According to r²SCAN+rVV10, LiCd₂AlTe₄ in #82 has a formation energy of -0.7 eV/atom.